Calculated properties

[vdW-DF] BiTi2SbO6 [Cm]: density of states within about 0.2 eV of the Fermi level = 0.365 states/eV per atom, spin polarisation near the Fermi level = 55.29 %, largest spin moment on one atom = 0.668 μB
[Stillinger-Weber (force field)] CdZnSSe [P3m1]: shear modulus (Hill average) = 37.61 GPa, Young's modulus (Hill average) = 95.20 GPa, elastic constant C11 = 118.8 GPa, elastic constant C12 = 41.91 GPa, elastic constant C13 = 39.78 GPa, elastic constant C33 = 128.6 GPa
[DFT-PBE] Mo2Ni3Ag3 [Pm] (remark: doubtful: it includes the strain energy of another functional's geometry): formation energy = 0.4 eV per atom
[DFT (LDA)] Fe₅Co₄Pt [P4/mmm]: density of states within about 0.2 eV of the Fermi level = 0.877 states/eV per atom, spin polarisation near the Fermi level = -56.72 %, largest spin moment on one atom = 2.689 μB
[DFT-PBE] InAlPSb [R3m], ε_[112̄0] = +2%, uniaxial: volume = 28 Å³ per atom
[DFT (LDA)] WMoNi₂ [Pmm2], (100)-plane biaxial strain: +1.6%, cell clamped out of plane (remark: doubtful): mean Fermi velocity = 3.231 10⁵ m/s
[DFT-PBEsol] PbCaHf2O6 [P4/mmm]: density = 8.533 g/cm³, mean distance to the nearest neighbour = 2.208 Å, lattice constant a = 5.777 Å, lattice constant c = 4.084 Å, mean distance from the Pb site to its 12 nearest neighbours = 2.908 Å
[DFT-PBE] Pb2TiSnO6 [I4mm], +0.5% biaxial strain in the (001) plane: lattice constant a = 5.513 Å, lattice constant c = 9.807 Å, density = 7.542 g/cm³, mean distance to the nearest neighbour = 2.041 Å, shortest distance from O to its first shell of neighbours = 1.734 Å, longest distance from O to its first shell of neighbours = 2.078 Å
[DFT-HSE06] SnSe2, sheet, on the lattice of SnS2: electron affinity = 4.9 eV
[DFT-r2SCAN] Zr₃CN₂ [C2/m], C2/m chemical order, 50% hetero-pairs: formation energy = -1.7 eV per atom
[DFT (LDA)] CrTaN₂ [P4/mmm], FM state: density of states within about 0.4 eV of the Fermi level = 0.446 states/eV per atom, spin polarisation near the Fermi level = 3.88 %, largest spin moment on one atom = 2.169 μB
[PBE+U] Na₃BiFe₂O₆ [C2/m]: formation energy = -1.7 eV per atom